First-principles data

According to r²SCAN+rVV10, Ba3Ga2Se6 (#15) has a single-crystal elastic constant C44 of 12.3 GPa, a single-crystal elastic constant C55 of 18.5 GPa, a single-crystal elastic constant C66 of 14.8 GPa, a single-crystal elastic constant C15 of -0.7 GPa, a single-crystal elastic constant C25 of 0.5 GPa and a single-crystal elastic constant C35 of -2.4 GPa.